Calculated properties

| Compound | Space group | System | Functional | Remark | Result |
|---|---|---|---|---|---|
| Ni5SnAs2 | Immm | (001) surface, 5.6 Å film | MS-PBEl | - | work function Φ 5.0 eV |
| Cd6ZnS2Se5 | R3m | - | DFT (LDA) | - | theoretical widest band gap in the vicinity of the Fermi level 0.523 eV; theoretical energy of the lowest unoccupied state relative to the highest occupied state 0.523 eV |
| Sc4FeCo3 | I4/mmm | - | DFT-PBEsol | - | density of states within about 0.2 eV of the Fermi energy 0.551 states/eV per atom; G_VRH 65.78 GPa; Hill-averaged Young's modulus 169.3 GPa; elastic stiffness constant C11 217.1 GPa; elastic stiffness constant C12 104.3 GPa; elastic stiffness constant C13 76.08 GPa |
| Hg2GeTe4 | I-4 | Au substituting for Hg (site 2 of 2), 1 in 10 | DFT (r2SCAN) | - | substitution energy 0.7 eV |
| Sc4CSe2S | Cmmm | - | BLYP | - | density of states within about 0.4 eV of the Fermi energy 0.426 states/eV per atom; excess enthalpy over a mechanical mixture of Cmmm Sc4CSe3 and Cmmm Sc4CS3 55.88 meV/atom |
| Li3RhH4 | Cmcm | neutral vacant H site (Va_H) (site 2 of 2), 48 atoms per supercell | DFT (r2SCAN) | doubtful: the result may have an error that comes from the set-up or the analysis | maximum local spin moment 0.212 μ_B |
| HfMnO4 | P2/c | (0 1 0) slab, 5.1 Å slab | hybrid DFT (HSE06) | not the ground state | CBM depth below vacuum 5.6 eV |
| TaNbW6 | Imm2 | - | vdW-DF2 | doubtful: it includes the strain energy of another functional's geometry | formation energy 0.0 eV per atom |
| Ta3Nb5As3P5 | P1 | Ge dopant on a P site (Ge_P) (next to 6 Nb), 1 in every 10 substituted | DFT (r2SCAN) | - | a 3.398 Å; b lattice parameter 6.251 Å; unit-cell edge length c 13.28 Å; ⟨d⟩ from the doped site to its 6 NNs 2.600 Å; ΔV_atom/V_atom 0.663 % |
| Pd2AuSn | P4/mmm | neutral Pd antisite on the Sn site (Pd_Sn), 32-atom cell, μ_i = μ_i(pure element) | DFT (r2SCAN) | - | energy of formation 0.2 eV |
| trigonal potassium hexahydridosilicate | - | (11-20) slab, 10.6 Å slab | PBEsol+D3(BJ) | - | CBM depth below vacuum 2.3 eV |
| CrHfCN | Cm | neutral vacant C site (Va_C), 32-atom cell, μ_i = μ_i(pure element) | MACE-MPA-0 (machine-learned potential) | - | energy of formation 0.7 eV |
| CuAu-ordered copper indium sulfide | - | Au dopant on an In site (Au_In), 1 in every 8 substituted | BLYP | doubtful | total magnetization of the cell 0.488 μ_B; maximum local spin moment 0.058 μ_B |
| MgCdHg3Te5 | Cm | As substituting for Te (next to 3 Cd and 1 Hg), 1 in 15 | DFT (r2SCAN) | - | a 7.985 Å; b lattice parameter 4.612 Å; unit-cell edge length c 18.93 Å; ⟨d⟩ from the doped site to its 4 NNs 2.586 Å; ΔV_atom/V_atom -1.757 % |
| VSn2PtS8 | Cm | ultrathin sheet, 2L | DFT (LDA) | doubtful | CBM depth below vacuum 6.0 eV |
| Ti3FeN | Cmcm | P dopant on a N site (P_N), 1 in every 6 substituted | SOGGA | - | density of states within about 0.4 eV of the Fermi energy 0.743 states/eV per atom |